Calculated properties

- NbNiSi (space group Pnma), (001) surface, 14.0 Å film: vdW-DF-cx work function 3.9 eV
- monoclinic In3BiSe(001) surface (space group P2_1/m, #11), 9.6 Å thick: DFT-r2SCAN (remark: doubtful) work function 4.2 eV
- Ca2GeP2 (space group Cmc21), (100) surface, 5.7 Å film: mTASK (remark: doubtful) work function 2.8 eV
- tetragonal LaNi2GeSb(110) surface (space group P4/nmm, #129), 6.4 Å thick: DFT-r2SCAN work function 3.9 eV
- tetragonal Sr8Ag(100) surface (space group I4/mmm, #139), 13.7 Å thick: DFT-r2SCAN work function 2.6 eV
- cubic LaYCu2(110) surface (space group Fm-3m, #225), 7.5 Å thick: DFT-r2SCAN work function 3.0 eV
- LaRhNiP2 (space group P4/nmm), (100) surface, 8.1 Å film: DFT-PBEsol work function 4.0 eV
- tetragonal Mg5Pd4Ni(110) surface (space group P4/mmm, #123), 8.5 Å thick: DFT-HSE06 work function 3.9 eV
- tetragonal CoNi3Cu2(110) surface (space group P4mm, #99), 3.5 Å thick: DFT (LDA) work function 5.0 eV
- tetragonal Sm2Fe2O3Se2(100) surface (space group I4/mmm, #139), 3.9 Å thick: DFT-PBEsol work function 4.7 eV
- hexagonal Hf4SnC2Se(11-20) surface (space group P-6m2, #187), 5.0 Å thick: DFT-PBEsol work function 3.6 eV
- RuIr3Co, thin film exposing the (001) face, thickness ≈ 10 Å, indices referred to the ordered cell, Rh substituted for the outermost Ir: DFT-r2SCAN (remark: doubtful) work function 5.0 eV